DFT results

r2SCAN's harmonic phonons predicts that CuGaSeS (I212121) has a ΔEg(ZPR) at fixed lattice constants with r²SCAN phonons of -42 meV and a band gap renormalization at 300 K (fixed lattice, r2SCAN phonons) of -64 meV.